Computed values

gaseous LaEt2(NH2)⁺ (doublet, cation of: amidodiethyllanthanum) was studied in ωB97X-D3(BJ), where its La partial atomic charge (Hirshfeld) equals 0.98 e, its least positive Hirshfeld charge on one ethyl ligand equals -0.09 e, its most positive Hirshfeld charge on one ethyl ligand equals 0.32 e, its total Hirshfeld charge of the coordinated NH2 group equals -0.21 e, its Hirshfeld spin density on La equals 0.11 and its lowest Hirshfeld spin population on one ethyl ligand equals 0.01.

Within r2SCAN+rVV10, rock-salt-structured CaO with Ca-site Be substitution (8 in 16 f.u.) (one quasi-random cell, stress-free, space group P1, pseudocubic axes a ≤ b ≤ c) (remark: not checked against measurements; the rock-salt cell is probably only metastable; the rock-salt cell is partly reconstructed) is found to have a cell parameter a of 4.447 Å, a b of 4.512 Å, a lattice parameter c of 4.703 Å, a V_f.u. of 23.56 Å3 and a maximum absolute deviation of the lattice angles α, β, γ from 90° of 2.8 deg.

the V_O + 2H defect close to the a-Al2O3/1L-MoS2 interface (1.5 Å into the amorphous Al2O3 from interface 1) was studied in HSE06+D3(BJ) (remark: one site in one model; the defect moves or rebonds away from this site), where its total spin moment in charge state 0 equals 0.00 μB.

the CH3OH* → CH2OH* + H* reaction on toluene-precovered (1.1 toluene/nm²) Mo(110) (1.75 nm² cell) was studied in harmonic transition-state theory on r2SCAN+rVV10//rev-vdW-DF2 (remark: the same calculation in rev-vdW-DF2 missed its lab check on clean surfaces' barriers; any barrier to entering the layer is left out), where its base-10 logarithm of the reaction probability per incident gas molecule at 300 °C, if not blocked by the layer equals -1.9.

A Va_O-Al_Hf pair in ferroelectric orthorhombic hafnium(IV) oxide (charge 0, spin 1/2, on the O site with 4 Hf at a mean 2.18 Å, about C1 symmetry, nucleus: Hf with 7 O at 2.06 to 2.25 Å, 3.75 Å from the atom with the most spin) was studied in HSE06 (remark: hardly checked against measurements for such a metal; the electron may be partly the host's own; the orbital term is left out, and may be large; the isotropic part lacks core polarization), where its isotropic component of the ¹⁷⁷Hf hyperfine tensor equals 14.4 MHz and its ¹⁷⁷Hf anisotropic hyperfine parameter b (A∥ = a + 2b) equals 0.57 MHz.

A Hf_Si-B_Si pair in beta-trisilicon tetranitride (charge -1, atom: N with 1 B at 1.52 Å, 1 Si at 1.67 Å and 1 Hf at 1.97 Å, 1.5 Å from the defect) was studied in PBEsol ΔSCF on r2SCAN geometries (remark: such values missed their lab check), where its N 1s XPS chemical shift vs. the equivalent site in the defect-free crystal equals -1.65 eV and its N 1s XPS chemical shift vs. the mean of all nitrogen sites in the defect-free crystal equals -1.94 eV.

Within r2SCAN+rVV10//rev-vdW-DF2, CH adsorbates on θ-CuAl2(101) with Al/Cu termination (1.41 nm² cell) (remark: not checked against measurements; the surface itself rearranges) is found to have a ΔE_f per adsorbate at 4.3 nm^-2 vs. CH4(g) and H2(g), mean of 1.67 eV and a ΔE_f per adsorbate at 6.4 nm^-2 vs. CH4(g) and H2(g), mean of 1.66 eV.

An O atom (bonded to 2 Ga and 1 Zn; 3.10 Å from the defect) at interstitial H (charge +1; as a hydroxyl; nearest metals Zn at 2.5 Å, Ga at 2.5 Å, Zn at 2.5 Å, Zn at 2.6 Å and Ga at 2.8 Å) in amorphous Ga-Zn mixed oxide with a molar Ga-to-Zn ratio of 1:1 was studied in r2SCAN (remark: not checked against measurements; a learned potential made the glass; includes a lasting rearrangement of the glass; without the cell's charged background, about 0.2 eV higher per unit of positive charge; with the core hole its sign may differ), where its initial-state contribution to the O 1s binding energy shift from the average over O atoms in the defect-free film equals 0.01 eV and its initial-state ΔBE(O 1s) vs. the same atom without the defect equals 0.11 eV.